Computed values

Al3CuTi2 (R-3m, rhombohedral), Ti_Cu^{0}, 48-atom cell, from the pure elements / HSE06 hybrid DFT (remark: doubtful: it includes the strain energy of another functional's geometry) / defect formation energy: 0.94 eV
Al9Y2La (C2/m, monoclinic), V_Al^{0} (site 1 of 3), 36-atom cell, from the pure elements / PET-OMat-S (machine-learned potential) / defect formation energy: 1.38 eV
tetragonal antiperovskite Li2HOCl, V_Li^{0}, 40-atom cell, from the pure elements / r²SCAN+D4 (remark: doubtful: it includes the strain energy of another functional's geometry) / defect formation energy: 5.09 eV
AlGa3AsSb3 (P1, triclinic), V_Sb^{0} (site 2 of 3), 32-atom cell, from the pure elements / r²SCAN+SOC (remark: doubtful: it includes the strain energy of another functional's geometry) / defect formation energy: 3.23 eV
Fe4HfMg (F-43m, cubic), Fe_Hf^{0}, 24-atom cell, from the pure elements / DFT (PBEsol) / defect formation energy: 2.02 eV
CaLa2In9 (P4/mmm), neutral La vacancy, 24-atom cell, from the pure elements / HSE06 hybrid DFT (remark: doubtful: it includes the strain energy of another functional's geometry) / defect formation energy: 3.11 eV
hcp Ru (P63/mmc), neutral H interstitial, 36-atom cell, from the pure elements / r2SCAN meta-GGA / defect formation energy: 0.34 eV
InTeI (C2/m, monoclinic), Te_I^{0}, 36-atom cell, from the pure elements / rVV10 / defect formation energy: 1.89 eV
Cu2Ag7 (C2/m, monoclinic), Cu_Ag^{0} (site 2 of 4), 36-atom cell, Cu-rich / optB88-vdW (remark: doubtful: it includes the strain energy of another functional's geometry) / defect formation energy: 0.33 eV
Mg6Ag2Ga (P-3m1), neutral Ga-on-Ag antisite, 36-atom cell, from the pure elements / r2SCAN meta-GGA / defect formation energy: 0.24 eV
BeZnSeTe (Pmm2), neutral Be-on-Te antisite, 32-atom cell, from the pure elements / DFT (PBEsol) / defect formation energy: 4.07 eV
NiCoZr4 (I422, tetragonal), Co_Ni^{0}, 24-atom cell, from the pure elements / r2SCAN meta-GGA / defect formation energy: 0.41 eV
Au3Mg2Ca3 (P6_3/mcm, hexagonal), V_Au^{0}, 32-atom cell, from the pure elements / r2SCAN meta-GGA / defect formation energy: 1.73 eV
AlZn2Ag9 (P4/mmm, tetragonal), V_Ag^{0} (site 3 of 4), 24-atom cell, from the pure elements / HSE06 hybrid DFT (remark: doubtful: it includes the strain energy of another functional's geometry) / defect formation energy: 0.63 eV
In6NAs5 (P3m1, trigonal), As_In^{0} (site 6 of 6), 36-atom cell, from the pure elements / r2SCAN meta-GGA / defect formation energy: 1.82 eV
Ni7CoGe4 (Pm, monoclinic), V_Ge^{0} (site 2 of 4), 24-atom cell, from the pure elements / HSE06 hybrid DFT (remark: doubtful: it includes the strain energy of another functional's geometry) / defect formation energy: 2.69 eV